Simulation summary

With r²SCAN+rVV10, we obtain for Na₃VOS₃ (Pnma, #62) (temperature: 80) a phonon thermal conductivity along the c axis at 80 K from r2SCAN Boltzmann transport calculations of 4.77 W/m·K.